Simulation summary

Crystal, Space group, Functional, Result
BiMg, "C2/m, #12", r2SCAN+rVV10, "electrons per atom (filled shells, Bi 6s) 1.9; band centre from the Fermi level (filled shells, Bi 6s) -11.08 eV; electrons per atom (filled shells, Bi 6p) 4.2; band centre from the Fermi level (filled shells, Bi 6p) -2.65 eV"
NbTa2MnS8, "Pmm2, #25", r2SCAN+rVV10, "electrons per atom (filled shells, Mn 3d) 5.5; band centre from the Fermi level (filled shells, Mn 3d) -3.00 eV; electrons per atom (filled shells, Ta 5d) 3.8; electrons per atom (filled shells, Nb 4d) 4.0; electrons per atom (filled shells, S 3p) 4.4; band centre from the Fermi level (filled shells, S 3p) -3.31 eV"
AgLa3Si2, "Pnma, #62", r2SCAN, "electrons per atom (filled shells, La 5d) 2.1; band centre from the Fermi level (filled shells, La 5d) -1.81 eV; electrons per atom (filled shells, La 4f) 0.1; band centre from the Fermi level (filled shells, La 4f) -1.34 eV; electrons per atom (filled shells, Ag 4d) 9.7; band centre from the Fermi level (filled shells, Ag 4d) -5.49 eV"
Ni15CuGe4, P4/mmm, r2SCAN, "electrons per atom (filled shells, Ni 3d) 8.9; band centre from the Fermi level (filled shells, Ni 3d) -2.03 eV; electrons per atom (filled shells, Cu 3d) 9.7; band centre from the Fermi level (filled shells, Cu 3d) -2.93 eV; electrons per atom (filled shells, Ge 4s) 1.5; band centre from the Fermi level (filled shells, Ge 4s) -9.85 eV"
Co2CrScSb2, "Pmn21, #31", r2SCAN, "electrons per atom (filled shells, Sc 3d) 2.0; band centre from the Fermi level (filled shells, Sc 3d) -1.98 eV; electrons per atom (filled shells, Cr 3d) 5.0; band centre from the Fermi level (filled shells, Cr 3d) -1.99 eV; electrons per atom (filled shells, Co 3d) 8.0; band centre from the Fermi level (filled shells, Co 3d) -1.72 eV"
GdLiRb2Cl6, "Fm-3m, #225", r2SCAN+rVV10, "electrons per atom (filled shells, Rb 4p) 6.0; band centre from the valence band top (filled shells, Rb 4p) -8.65 eV; electrons per atom (filled shells, Gd 5d) 1.7; electrons per atom (filled shells, Gd 4f) 7.1; band centre from the valence band top (filled shells, Gd 4f) -2.80 eV; electrons per atom (filled shells, Cl 3p) 5.6"
RbKF6, C2/m, r2SCAN, "electrons per atom (filled shells, Rb 4p) 6.0; band centre from the valence band top (filled shells, Rb 4p) -7.26 eV; electrons per atom (filled shells, K 3p) 6.0; band centre from the valence band top (filled shells, K 3p) -9.90 eV; electrons per atom (filled shells, F 2p) 5.3; band centre from the valence band top (filled shells, F 2p) -2.09 eV"
Zr2ScK3S6, "C2/m, #12", r2SCAN, "electrons per atom (filled shells, K 3p) 6.0; band centre from the Fermi level (filled shells, K 3p) -15.52 eV; electrons per atom (filled shells, Sc 3d) 1.7; electrons per atom (filled shells, Zr 4d) 2.8; electrons per atom (filled shells, S 3p) 4.9; band centre from the Fermi level (filled shells, S 3p) -4.35 eV"